According to DFT-r2SCAN, RuOs (#187) (superlattice with 1/1 periodicity) has a volume of 13.8 Å³ per atom.